Computed values

Within r2SCAN+rVV10, an unsupported 5-cation-layer slab model of the (111) surface of cubic fluorite CeO2 (Fm-3m) (7 H2O adsorbed on each surface per 51 Å² cell) (remark: not checked against measurements) is found to have a tensile surface stress along the 7.67 Å in-plane lattice vector (compression negative) of -0.34 N/m, a tension-positive surface stress at right angles to the cell's 7.67 Å side of -0.25 N/m and an unsigned shear surface stress along the cell's 7.67 Å side of 0.08 N/m.